OZn, oxygen vacancy defect next to a substitutional silver impurity at the zinc site (VO–AgZn), charge 0, spin 1/2, about Cs symmetry, nucleus: Zn with 3 O at 1.93 to 1.94 Å, 2.79 Å from the atom with the most spin by DD-PBE0 on HSE06 geometries (remark: this charge is never the stable one; the isotropic part lacks core polarization) => a_iso(⁶⁷Zn) 47.1 MHz, ⁶⁷Zn anisotropic hyperfine constant b (A∥ = a + 2b) 6.00 MHz